{"formula": "reaction Ru(dmbd)(CO)3* → Ru(dmbd)(CO)2* + CO* on Ru(10-15)", "case": "dmbd: 2,3-dimethylbutadiene", "xc": "rev-vdW-DF2", "remark": "this method missed its lab check; it probably has a faster way to split", "forward activation barrier from the adsorbed reactant [eV]": 0.36, "energy of the activated complex relative to the reactant in the gas phase [eV]": -3.75}
{"formula": "InGaZnO₄ in a low-density amorphous state at 5.24 g/cm³", "case": "Zn atom (bonded to 4 O at 1.93 to 1.98 Å), defect-free, quenched sample 8", "xc": "HSE06 on r2SCAN geometries", "remark": "such values missed their lab check; a learned potential made the glass", "zinc-67 quadrupolar coupling C_Q [MHz]": 22.4}
{"formula": "amorphous In-Ga mixed oxide with a molar In-to-Ga ratio of 3:1", "case": "O atom (bonded to 2 In and 1 Ga at 1.84 to 2.20 Å), defect-free, quenched sample 3", "xc": "HSE06 on r2SCAN geometries", "remark": "such values missed their lab check; a learned potential made the glass", "¹⁷O C_Q [MHz]": 6.07}
{"formula": "Sn substituting for Co at the Σ11 (113)[1-10] symmetric tilt grain boundary in fluorite CoSi2", "case": "1.07 solute atoms per nm²", "xc": "r2SCAN", "smallest distance between an tin atom and any silicon atom [Å]": 2.58, "smallest distance between an tin atom and any cobalt atom [Å]": 2.64, "additional expansion perpendicular to the boundary plane vs. the clean boundary [Å]": 0.15}
{"formula": "clean C54 TiSi₂(001) surface", "case": "O atom (in CO; bonded to C) of reacted CoCp(CO)2 (split into C5H5Co (on Si and Ti), CO (on Ti) and CO (on Si and Ti)), coverage 0.64 per nm²", "xc": "r2SCAN on r2SCAN+rVV10 geometries", "remark": "the thin slab distorts; the surface is metastable, as it has a lower form; other products may be lower", "ground-state QTAIM charge of O [e]": -1.17, "Q_Bader of O (final state, incl. core-hole charge) [e]": -0.75, "gain in QTAIM electron population of the adsorbate due to the core hole (exaggerates the charge transfer)": 1.01}
{"formula": "the reaction HCOOH* → COOH* + H* on Ir(111) precovered with 11.6 F per nm²", "case": "1.03 nm² cell", "xc": "rev-vdW-DF2", "remark": "not checked against measurements", "reaction energy E_rxn, non-interacting separate adsorbates [eV]": -0.28}
{"formula": "gaseous ZrCl2Br2", "case": "name: dibromodichlorozirconium", "xc": "CCSD(T)//ωB97X-D3(BJ)", "vertical IE [eV]": 11.05}
{"formula": "tellurium-I", "case": "Ti interstitial defect (Tiᵢ)", "xc": "DD-RSH-CAM", "r_min(Ti–Te), charge state q = +2 [Å]": 2.85, "r_min(Ti–Te), charge state q = +1 [Å]": 2.68}